Simulation summary

orthorhombic AgAlZrS₄ (space group Imma) by r2SCAN → mass density 4.07 g/cm3, signed distance to the hull of all other phases (positive above) 58 meV/atom, crystal binding energy relative to isolated atoms 4.65 eV per atom
triclinic CmPS₃ (space group P1̄) by r2SCAN+rVV10 → mass density 5.07 g/cm3, signed distance to the hull of all other phases (positive above) 76 meV/atom, crystal binding energy relative to isolated atoms 4.62 eV per atom